{"formula": "boron monoselenide (BSe)", "case": "neutral B antisite on the Se site in a sheet, simulation box of 36 atoms", "xc": "DFT-LDA", "computed maximum gap around the Fermi energy [eV]": 1.563, "computed highest occupied to lowest unoccupied eigenvalue gap [eV]": 0.000}
{"formula": "tetragonal tantalum niobium silicide (Ta2NbSi2)", "sg": "#127", "case": "(100)-oriented surface, 13.4 Å thick", "xc": "r²SCAN", "average nearest-neighbor distance ⟨dNN⟩ [angstrom]": 2.527, "film thickness measured between the outermost atomic centers [angstrom]": 11.88, "min. internuclear distance [angstrom]": 2.419}
{"formula": "tetragonal ScPd2Cu intermetallic", "sg": "#139", "xc": "DFT-LDA", "remark": "doubtful: it includes the strain energy of another functional's geometry", "ΔHf [eV atom⁻¹]": -0.69}
{"formula": "tetragonal hafnium rhodium antimonide (Hf5RhSb2)", "sg": "#140", "case": "(101)-oriented surface, 4.9 Å thick", "xc": "HSE", "computed band gap [eV]": 0.00}
{"formula": "orthorhombic Ca3Zn intermetallic", "sg": "#62", "case": "(010)-oriented surface, 14.9 Å thick", "xc": "HSE", "remark": "doubtful: it includes the strain energy of another functional's geometry", "surface energy per unit area [J/m²]": 0.54}
{"formula": "LaFe2PN", "sg": "Cmcm", "case": "As substituting for P, 1 in 6", "xc": "HISS", "remark": "doubtful: the cell isn't fully relaxed", "DOS within ~0.4 eV of EF [states/eV per atom]": 0.149, "spin polarization P close to the Fermi level [%]": -73.43, "total spin magnetic moment of the cell [μB]": 41.68, "maximum local spin moment [μB]": 3.253}
{"formula": "ordered In0.75Ga0.25Te", "case": "2D form", "xc": "vdW-DF-cx", "electron affinity χ [eV]": 4.22}
{"formula": "trigonal tantalum vanadium oxide (Ta2VO6)", "sg": "#162", "case": "(11-20)-oriented surface, 7.7 Å thick", "xc": "PBEsol+DMFT", "max. long-lived d moment (PM state) [μB]": 2.930, "largest instantaneous d-shell magnetic moment [μB]": 3.030}
{"formula": "monoclinic rubidium nickel oxide (Rb4NiO4)", "sg": "#12", "xc": "vdW-DF", "DOS within ~0.2 eV of EF [states/eV per atom]": 0.908, "spin polarization P close to the Fermi level [%]": -99.02, "maximum local spin moment [μB]": 0.856}
{"formula": "hexagonal SrCd6Zn4 intermetallic", "sg": "#187", "xc": "optB86b-vdW", "DOS within ~0.4 eV of EF [states/eV per atom]": 0.298}
{"formula": "hexagonal BaNi4Ga6 intermetallic", "sg": "#187", "case": "neutral missing Ga atom (12-fold site), 33 atoms per supercell, pure elements as reference", "xc": "AM05", "remark": "doubtful: it includes the strain energy of another functional's geometry", "formation enthalpy [eV]": 1.77}
{"formula": "rhombohedral titanium gold carbide (Ti2Au2C)", "sg": "#166", "case": "(10-11)-oriented surface, 10.5 Å thick", "xc": "BEEF-vdW", "E_vac − EF [eV]": 4.01}